First-principles data

## Cr2S3Se (#156), (0001) in-plane biaxial strain of +0.5%
PET-OMat-S+D3(BJ) (machine-learned potential) results
energy relative to the unstrained cell: 0.599 meV/atom
mean in-plane stress, positive in tension: 1.192 GPa

## PtAuAs2 (#164)
hybrid DFT (HSE06) results
density of states within about 0.2 eV of the Fermi level: 0.329 states/eV per atom
mean Fermi velocity: 7.514 10⁵ m/s

## potassium trisulfide (K2S3) (#36)
evGW0@r2SCAN results
calculated smallest direct gap: 3.510 eV

## SrLa2TiO6 (R-3), on the lattice of SrLa2SnO6
LAK results
mean electron mass: 2.13 m_e

## Ga4AlP3Sb2 (#44)
PET-MAD-S 1.6 (machine-learned potential) results
volume: 23.5 Å³/atom

## lead thiosilicate (Pb2SiS4) (#11)
hybrid DFT (HSE06) results
mean electron mass: 0.38 m_e

## Cs4RbCuO2Se (#123)
HSEsol results
calculated band gap: 1.99 eV

## Y2Ga3 (Cmcm)
HISS results
volume: 22.1 Å³/atom

## TiSnPtS6 (R3), +1% biaxial strain in the (0001) plane
HSE06+D3 results
mean electron mass: 1.16 m_e

## VCoGe2 (#129)
vdW-DF2 results
energy of formation: 0.09 eV/atom

## nitrosyl chloride (NOCl) (#62)
rVV10 results
calculated band gap: 1.46 eV

## Fe6CN2 (#162), external pressure of 15 GPa
DFT-PBEsol results
density of states within about 0.2 eV of the Fermi level: 1.081 states/eV per atom
spin polarisation near the Fermi level: -41.25 %
largest spin moment on one atom: 1.226 μB
magnetocrystalline anisotropy (positive for an easy axis): -0.040 meV/atom
magnetocrystalline anisotropy per volume (positive for an easy axis): -0.749 MJ/m³
orbital moment of the most magnetic element: 0.012 μB